First-principles data

At the DFT (r2SCAN) level, EuPtGe (P213, #198) shows an EFG tensor eigenvalue Vzz for Eu of 4.01 ×10²¹ V/m², an EFG asymmetry parameter η at the Eu site of 0.00, a Eu quadrupolar coupling constant CQ (absolute value) of 87.5 MHz, a highest Eu NQR frequency of 26.3 MHz, an EFG tensor eigenvalue Vzz for Ge of 8.41 ×10²¹ V/m² and an EFG asymmetry parameter η at the Ge site of 0.00.

According to DFT (r2SCAN), K2Sn(AsO4)2 (P-3, #147) has an EFG tensor eigenvalue Vzz for K of -2.22 ×10²¹ V/m², an EFG asymmetry parameter η at the K site of 0.00, a K quadrupolar coupling constant CQ (absolute value) of 3.24 MHz, a highest K NQR frequency of 1.62 MHz, an EFG tensor eigenvalue Vzz for Sn of -0.79 ×10²¹ V/m² and an EFG asymmetry parameter η at the Sn site of 0.00.

At the DFT (r2SCAN) level, Au3SnSb2 (I4/mmm, #139) shows an EFG tensor eigenvalue Vzz for Sn of 10.7 ×10²¹ V/m², an EFG asymmetry parameter η at the Sn site of 0.00, an EFG tensor eigenvalue Vzz for Sb of -8.83 ×10²¹ V/m², an EFG asymmetry parameter η at the Sb site of 0.00, a Sb quadrupolar coupling constant CQ (absolute value) of 116 MHz and a highest Sb NQR frequency of 34.8 MHz.

At the DFT (r2SCAN) level, La3NiGa3Ge2 (P-62m, #189) shows an EFG tensor eigenvalue Vzz for Ge of -15.6 ×10²¹ V/m², an EFG asymmetry parameter η at the Ge site of 0.00, a Ge quadrupolar coupling constant CQ (absolute value) of 73.9 MHz and a highest Ge NQR frequency of 12.3 MHz.